Crystal, Space group, Functional, Remark, Result
Bi1 Fe1 O6 Sr1 Zr1, "R3, No. 146", PET-OMat-S (machine-learned potential), not the ground state, cell volume per atom 14 Å3/atom
Au3 Co1 Sn3, "R-3, No. 148", rev-vdW-DF2, -, electronic density of states near the Fermi level (within about 0.4 eV) 0.557 states/eV per atom; spin polarization near EF -29.31 %; maximum site-projected spin moment 1.269 Bohr magnetons